First-principles data

compound & symmetry & case & functional & result \\
\hline
La4PtZn3 & P4/mmm & neutral Pt vacancy, 32-atom cell, from the pure elements & r2SCAN+rVV10 & formation energy 2.36 eV \\
ordered Sn0.4Ge0.2Si0.4 & C2/m & (110) surface plane, H-capped slab of thickness 8.2 Å & vdW-DF3-opt1 & electron affinity 3.59 eV \\
Ni6Zn8Ga & R-3 & (10-11) surface plane, 11.1 Å thick & r²SCAN & work function 4.36 eV \\
Sc2InF7 & Cmmm & neutral F vacancy (site 2 of 3), 30-atom cell, from the pure elements & r²SCAN & formation energy 6.71 eV \\
Ti3Zn2O & P4_132 & - & HISS & bulk modulus 162 GPa \\
VIr2Zn & P4/mmm & (110) surface plane, 7.9 Å thick & r2SCAN+SOC & density of states within about 0.2 eV of the Fermi level 0.753 states/eV per atom \\
Ru3Ir2Cu2Al3 & P-1 & neutral Ir vacancy (V_Ir), 30-atom supercell, elemental reference states & GGA-PBEsol & formation energy 1.45 eV \\
KAgF6 & R-3m & - & GGA-PBEsol & static dielectric constant 6.2 \\